{"compound": "MnCoRuSb", "space_group": "F4̄3m, no. 216", "method": "r2SCAN meta-GGA", "G [GPa]": 75.5, "modulus of elasticity [GPa]": 200, "Poisson's ratio": 0.32, "density [g/cm3]": 9.79, "bulk modulus −V(∂P/∂V) [GPa]": 187, "universal anisotropy index A^U": 1.0}